Simulation summary

Formula; Case; Functional; Remark; Result
Si-Si bond cleavage in Si(SiH3)(OH)2-SiH3 (a cluster model of silicon) by HF in aqueous solution; A-type (associative) path, +1 explicit H2O, 1 M etchant; r2SCAN-D4/SMD//B3LYP-D4; "this method missed its lab check; the change with temperature is unreliable"; log10(k_Eyring/s⁻¹) per bond at 80 °C with 1 mol/L etchant -0.9
amorphous In-Ga-Zn oxide (In:Ga:Zn = 3:1:2); "In atom (with a share of the trapped electrons; neighbours O at 2.12, 2.22 and 2.26 Å; nearest metal Zn at 3.05 Å; 1.47 Å from the defect) at an O vacancy with one H 2.8 Å away (charge -1; as H on metal; the missing O was bonded to 2 In, 1 Ga and 1 Zn; the metals nearest to the vacant site are In at 1.5 Å, In at 2.1 Å, Zn at 2.2 Å, Ga at 2.2 Å and Ga at 3.4 Å)"; r2SCAN meta-GGA; "such values missed their lab check, which had only other elements; a learned potential made the glass; metals trap two of the electrons, and in HSE06 such forms are almost never as stable as charge +1"; "indium-115 quadrupolar coupling C_Q -295 MHz; asymmetry ηQ of the quadrupole coupling tensor 0.50"